Calculated properties

We ran DFT (r2SCAN) on Ni2RuPt [P4/mmm, no. 123] and found that its bulk modulus K is 225 GPa.
When the (110) face of half-Heusler MgNiSb is calculated with DFT (r2SCAN) (remark: on (110), next to Ni), the r2SCAN dissociative adsorption energy of H2 (adjacent fragments) is -0.54 eV.
We ran the study of a defect in HSE06 (with r2SCAN+rVV10's lattice and size correction) on Sb_{Te} in NaLiTe [Pnma, no. 62] and found that its donor level below the CBM (HSE06) is 2.75 eV, its acceptor transition level of the defect above the valence band maximum (HSE06) is 0.99 eV and its HSE06 depth of the defect's deepest level from the nearer band edge is 0.99 eV.
When the (001) face of K2Na2Bi2Si2O7(CO3)2 [C2, no. 5] (against: Si) is calculated with band alignment (HSE06, as a correction to r2SCAN+rVV10), the HSE06 conduction band offset at the most stable surface relative to Si is 3.83 eV, the HSE06 valence band offset Ev(Si) − Ev(material) for the most stable surface is -0.13 eV and the min(CBO, VBO) vs. Si (HSE06) is -0.13 eV.
We ran hybrid DFT (HSE06) on Sm2(O2)(SeO3)2·2H2O [P21/c] (remark: 4f levels left out) and found that its calculated band gap is 4.75 eV.
When the (0001) surface of Ge11MoTe8Se4 [P3m1] is calculated with r2SCAN+rVV10, the E_surf is 0.32 J m-2.
We ran r2SCAN+rVV10 on the (0001) face of RaPb2TeSe2 [P-3m1, no. 164] and found that its E_surf is 0.49 J m-2.
When SrPd7BrF15 [R3, no. 146] is calculated with r2SCAN0, the calculated band gap is 3.66 eV.
We ran DFT (r2SCAN) on η-Zr3V3N and found that its formation energy from the elements is -0.58 eV per atom.
We ran derived from HSE06, and from the study of self-trapping (r2SCAN, with the carrier's self-interaction removed), with any spin-orbit correction on Ba2Mo2O4(OH)F7 [P1, no. 1] and found that its calculated separation of the self-trapped hole level from the CBM (any SOC correction included in the gap) is 1.71 eV.
We ran the study of a defect (r2SCAN, against HSE06's band edges) on H_{i} in Sc3BO6 [Pnma, no. 62] and found that its formation energy of the defect with the Fermi level at mid-gap, under growth conditions that favour it is 0.44 eV.
We ran the study of a defect (r2SCAN, against HSE06's band edges) on interstitial H in AgCuAl2S4 [I-4] and found that its formation energy of the defect with the Fermi level at mid-gap, under growth conditions that favour it is 2.00 eV.